Computed values

the gas-phase silylation AlH(CH3)2 + Si2H6 → AlH(SiH3)(CH3) + SiH3CH3; transition-state theory with Eckart tunneling on PBE0-D3(BJ)//ωB97X-D3(BJ) (remark: not checked against measurements); log10 of the high-pressure-limit rate constant (cm³ molecule⁻¹ s⁻¹) at 100 °C -31.1; log10 of the high-pressure-limit rate constant (cm³ molecule⁻¹ s⁻¹) at 200 °C -27.7; log10 of the high-pressure-limit rate constant (cm³ molecule⁻¹ s⁻¹) at 300 °C -25.4; log10 of the high-pressure-limit rate constant (cm³ molecule⁻¹ s⁻¹) at 400 °C -23.8
InGaZnO4 quenched into the amorphous state at 270 K ps⁻¹, O atom (bonded to 1 In, 1 Ga and 2 Zn; to 2 In and 2 Zn without the defect; 3.44 Å from the defect) at interstitial H (charge +1; as a hydroxyl; nearest metals Zn at 2.3 Å, In at 2.6 Å, Ga at 2.6 Å, Zn at 2.7 Å and In at 3.0 Å); HSE06 on r2SCAN geometries (remark: such values missed their lab check; a learned potential made the glass); ¹⁷O QCC (C_Q) -1.98 MHz
Rh2LaGe2 [I4/mmm], geometry optimized at the r²SCAN level; LAK + Boltzmann transport with a constant mean free path (remark: the same calculation in r2SCAN missed its lab check; a component's sign depends on the scattering that is assumed; so anisotropic that a polycrystal's value can lie far from the mean); weak-field ordinary Hall coefficient at 295 K with the magnetic field along the a axis 3.44 ×10⁻¹⁰ m³/C; low-field ordinary RH (295 K, H ∥ c) -5.12 ×10⁻¹⁰ m³/C; orientation-averaged normal Hall coefficient at 295 K (low field, negative for n-type conduction) 0.590 ×10⁻¹⁰ m³/C
Pt(111) whose terrace holds 0.9 Cl atoms per nm², etch step *PtCl + *Cl → PtCl2(g) (the Pt is an adatom, and takes Cl from the terrace), surface area of 1.07 nm² per cell; r2SCAN+rVV10 (remark: its electronic state is in doubt; the saddle may be that of another motion); ΔZPE of the barrier -0.01 eV
amorphous In-Ga-Zn oxide (In:Ga:Zn = 2:1:1), In atom (bonded to 5 O and 1 H; to 6 O without the defect; 2.26 Å from the defect) at an O vacancy holding two H (charge +2; as one H on metal and a hydroxyl; the missing O was bonded to 4 In; nearest metals In at 2.0 Å, In at 2.3 Å, In at 2.4 Å, In at 2.7 Å and In at 3.6 Å); r2SCAN (remark: not checked against measurements; a learned potential made the glass; without the cell's charged background, about 0.2 eV higher per unit of positive charge; with the core hole its sign may differ); initial-state indium 1s core-electron binding energy minus its mean value in the film without defects 0.57 eV; initial-state In 1s core-level binding energy shift relative to the same atom in the defect-free structure 0.40 eV
gaseous Ir(EtCp), name: (ethylcyclopentadienyl)iridium; r2SCAN-D4//ωB97X-D3(BJ) (remark: not checked against measurements); VIE 6.43 eV; adiabatic IP 6.38 eV; vertical electron affinity 1.06 eV; electron affinity E(optimized neutral) − E(optimized anion) 1.16 eV; vertical detachment energy of the anion 1.30 eV
layer of adsorbed CHC on Ni/Si-terminated NiSi(010) (lattice parameters b < a < c), in-plane cell area 1.16 nm²; rev-vdW-DF2 (remark: the surface itself rearranges; at best metastable in rev-vdW-DF2; may be far too high, as forms that rebuild the surface were set aside); work function for an areal density of 12.1 adsorbates per nm² 3.25 eV; Δq_Bader per adsorbate (mean, negative for electron gain) at 12.1 nm⁻² -1.08 e
the gas-phase dissociative ionization e⁻ + IrCp(PH3) → Ir(PH3) + Cp⁺ + 2 e⁻; PBE0-D3(BJ)//ωB97X-D3(BJ) (remark: not checked against measurements); reaction threshold energy from thermochemistry at 0 K 11.51 eV